Ge dangling bond with mixed back-bonding (two Si, one Ge) near SiO2-covered relaxed Si0.75Ge0.25(001), 1.4 Å into the Si0.75Ge0.25 from interface 1, total charge 0, reaction: Ge• + H2O → Ge-OH + H by RPBE (remark: one path at one site in one model; the released atom ends up bonded, not free; not checked against measurements) → ΔEIS vs. DB⁰ + H2O(g) 0.88 eV
Ge dangling bond back-bonded to three Ge atoms near the GeO2/Ge(001) interface, 1.5 Å into the Ge from interface 2, total charge 0, reaction: Ge• + H2O → Ge-OH + H by LC-ωPBE (remark: one path at one site in one model; not checked against measurements) → ΔEIS vs. DB⁰ + H2O(g) 0.02 eV
unsaturated Si bond on an Si atom bonded to one Ge, one O and one Si near the interface of HfO2/SiO2 on Si0.5Ge0.5(001) with the in-plane lattice constant of Si, 0.4 Å into the Si0.5Ge0.5 from interface 4, the lower (001) face of Si0.5Ge0.5 against SiO2, total charge 0, reaction: Si• + H2O → Si-OH + H by LC-ωPBE (remark: one path at one site in one model; the molecule starts bonded to another atom; the released atom ends up bonded, not free; not checked against measurements) → ΔEIS vs. DB⁰ + H2O(g) -1.21 eV